1. lithium thiogallate (P-4m2, tetragonal): GGA-PBEsol bulk modulus B 51 GPa
2. Ir2RhPt (I-4m2): SevenNet-0 (machine-learned potential) bulk modulus B 275 GPa
3. Tl2MnSnSe4 (I-42m, tetragonal): GGA-PBEsol bulk modulus B 30 GPa
4. Cs2CrF5 (P4/mmm, tetragonal): GGA-PBEsol bulk modulus B 26 GPa
5. Cd5ZnSe4Te2 (Cm): GGA-PBEsol bulk modulus B 49 GPa
6. Ba2In3Ge (R-3m): PET-MAD-S 1.6 (machine-learned potential) bulk modulus B 36 GPa
7. Al2AsP (R3m): GGA-PBEsol bulk modulus B 79 GPa
8. K2YTlI6 (R3): PET-OMAD-S (machine-learned potential) bulk modulus B 11 GPa